DFT results

When an O atom (neighbours Ga at 1.83 Å (which has 4 O), Ga at 1.90 Å (4 O), Zn at 1.98 Å (4 O); 3.75 Å from the defect) at an O vacancy (charge 0; the missing O was bonded to 2 Ga and 2 Zn; nearest metals Ga at 1.2 Å, Ga at 1.6 Å, Zn at 2.4 Å, Zn at 2.4 Å and Zn at 3.4 Å) in a-GaZnO (Ga:Zn = 1:1) (broadening of 1 eV, energy axis shifted so the ZnO peak matches experiment) is calculated with LAK with a full core hole on r2SCAN geometries (remark: such values missed their lab check; a learned potential made the glass), the onset of the O K-edge absorption (where the cross-section reaches 0.25 Mb) is 532.17 eV, the centroid of the O K-edge absorption (over 528 to 548 eV) is 538.82 eV, the peak energy of the O K-edge absorption (1st of 3 peaks) is 536.1 eV, the peak energy of the O K-edge absorption (2nd of 3 peaks) is 538.1 eV and the peak energy of the O K-edge absorption (3rd of 3 peaks) is 543.4 eV. We ran RPBE//r2SCAN+rVV10 on the ligand transfer F* + GeCl4 → Cl* + GeFCl3, which hands Cl to a top Si atom (originally bonded to 3 N and 1 F) on β-phase Si3N4(0001) with surface densities of 6.0 nm⁻² for fluorine and 6.0 nm⁻² for NH (1.50 nm² surface cell) (remark: r2SCAN+rVV10 missed its lab check on barriers) and found that its activation barrier (from the adsorbed state) is 2.92 eV, its transition-state energy (relative to the separated reactants) is 3.15 eV, its reverse barrier (from the adsorbed products) is 2.01 eV and its overall barrier (largest rise from any state to a later one, desorption included) is 3.15 eV. We ran DD-PBE0 on HSE06 geometries on Hf on Mg's site in MgO (Fm-3m) (charge 0, spin 1, about C2h symmetry, nucleus: Hf with 6 O at 2.19 to 2.22 Å, part of the defect and with the most spin) and found that its net spin on the atom (in its Voronoi cell) is 1.174 electrons. When an O atom (bonded to 3 Ga; 2.92 Å from the defect) at an O vacancy holding one H (charge +1; as H on metal; the missing O was bonded to 1 In and 2 Ga; nearest metals Ga at 1.9 Å, In at 2.1 Å, Ga at 2.4 Å, Zn at 2.8 Å and In at 3.6 Å) in amorphous InGaZnO_x (In/Ga/Zn molar ratio 1/2/1) is calculated with LAK on r2SCAN geometries (remark: such values missed their lab check; a learned potential made the glass), the quadrupole coupling C_Q of ¹⁷O is 5.00 MHz.